According to r2SCAN+rVV10, MgBeZn₂O₄ (space group I-42m) has a direction-averaged hole mass mh (harmonic mean) of 0.923 m0.

According to PET-OMat-S (machine-learned potential), high-temperature Ru₂Ge₃ (biaxial ε∥ = +1.5%, (001) plane) (remark: without LO-TO splitting) has an ω_max(Γ) of 300 cm⁻¹.

At the r2SCAN level, BeMg₃Se₄ (space group I-42m) (remark: without LO-TO splitting) shows an ω_max(Γ) of 451 cm⁻¹.

According to MACE-MPA-0 (machine-learned potential), YNbO4 (space group Cmcm) has a Voigt–Reuss–Hill shear modulus of 25.32 GPa, a Young's modulus (Voigt–Reuss–Hill average) of 64.32 GPa, a ν (Hill average) of 0.270, a longitudinal wave velocity of the polycrystalline aggregate of 4.480 km/s, a transverse sound velocity vt of the polycrystalline aggregate of 2.514 km/s and a Debye temperature (elastic) of 324.1 K.

According to HSE06, Cd₆SeS₃Te₂ (space group C2) has a theoretical band gap of 1.39 eV.

According to PET-OMat-S (machine-learned potential), Pd₂NiRu₅ (space group I4/mmm) (remark: without LO-TO splitting) has an ω_max(Γ) of 224 cm⁻¹.

At the PET-OMAD-S (machine-learned potential) level, GaSbO4 (space group F-43m) shows a volume of 25.0 Å3/atom.

According to r2SCAN+rVV10+SOC, Mo₂Zn₂C (space group P6₃/mmc) has a volume of 14.3 Å3/atom.

At the PBEsol level, Cu2Ga2STe3 (space group C2) (-1% biaxial strain in the (001) plane) shows a frequency of the lowest Γ-point optical mode (negative values denote imaginary frequencies) of 58.59 cm⁻¹.

According to r2SCAN+D3(BJ), La₃In₂Ga (space group P-3m1) (+0.75% strain applied along the [11-20] axis) has a theoretical band gap of 0.00 eV.

According to HSE06, SrPdO₃ (space group P6₃mc) has a frequency of the lowest Γ-point optical mode (negative values denote imaginary frequencies) of -133.4 cm⁻¹.

At the SevenNet-l3i5 (machine-learned potential) level, TaAlF6 (space group Fm-3m) shows a frequency of the lowest Γ-point optical mode (negative values denote imaginary frequencies) of -62.54 cm⁻¹.

At the HSE06 level, Pb₅Si₂C (space group Cmm2) shows a theoretical band gap of 0.00 eV.

At the r2SCAN+rVV10 level, TaAuPtNi (space group I-4m2) shows a density of electronic states g(E) within roughly 0.2 eV on either side of the Fermi level of 0.650 states/eV per atom, an average vF of 2.904 10⁵ m/s, an unscreened plasma energy averaged over polarisation directions of 3.494 eV, a Drude plasma frequency for light polarized in the basal plane of 3.931 eV, an intraband plasma energy for polarisation parallel to the c axis of 2.391 eV and a bulk resistivity × MFP, directional mean of 15.27 10⁻¹⁶ Ω m².

According to PET-MAD-S 1.6 (machine-learned potential), BaAuSn (space group P6₃/mmc) has a formation energy from the elements of -0.81 eV atom⁻¹.

According to HSE06+D3(BJ), Ca₂CdI₂Br₄ (space group C2/m) has a volume of 32.5 Å3/atom.